Simulation summary

Within HSE06, W replacing Cd in magnesium cadmium telluride (Mg3CdTe4) (No. 215) (an ordered alloy) is found to have an emission FWHM at 300 K for hole capture in charge state 0 of 0.31 eV.